tungsten chromium boride (WCrB₂) in I4₁md, (110) facet, film 5.3 angstroms in thickness by PET-OMat-S (machine-learned potential) => surface energy σ 2.74 J m⁻²
Mg₃HgTeSe₃ in R3m by HSE06 hybrid DFT => bulk modulus B 46 GPa
tantalum vanadium silicide (TaV₂Si₆) in C222, (001) facet, film 19.2 angstroms in thickness by OFR2 => electronic density of states near the Fermi level (within about 0.2 eV) 0.532 states/eV per atom
calcium gold silicide (Ca₄Au₅Si₃) in Cm, Sn on the Si site (site 3 of 3), on 1 of 9 sublattice sites by r2SCAN meta-GGA => ΔE_sub -0.08 eV
GaB₂P₂Sb in P3m1 by HSE06 hybrid DFT => computed energy gap 0.91 eV
FePt2, (10-10) film, about 13 Å thick, with Cr for the outermost Fe by r2SCAN meta-GGA => electronic density of states near the Fermi level (within about 0.2 eV) 0.820 states/eV per atom, spin polarization near EF -4.64 %, max. atomic spin moment ms 3.554 μB
NbIr₂Rh intermetallic in P4/mmm by DFT (PBEsol) => bulk modulus B 325 GPa
YRh₂Zn₂ intermetallic in P4/mbm, (100) facet, film 14.4 angstroms in thickness by DFT (PBEsol) => surface energy σ 1.93 J m⁻²
tetragonal YC2 in I4/mmm, O substituting for C, 1 in 16 by r2SCAN meta-GGA => ΔE_sub -2.18 eV
Ir₂AuZn₃ intermetallic in P4/mmm, (110) facet, film 4.4 angstroms in thickness by DFT (PBEsol) => work function 4.80 eV
rhenium arsenide (Re₃As₇) in Im-3m, Sn on the As site (next to 1 As and 3 Re), on 1 of 28 sublattice sites by OFR2 (remark: doubtful: it includes the strain energy of another functional's geometry) => ΔE_sub -0.20 eV
HfTiCoIn intermetallic in P4mm, (110) facet, film 8.4 angstroms in thickness by DFT (PBEsol) => mean nearest-neighbour (NN) spacing 2.585 angstrom, vertical distance between the film's topmost and bottommost nuclei 6.670 angstrom, minimum interatomic distance 2.349 angstrom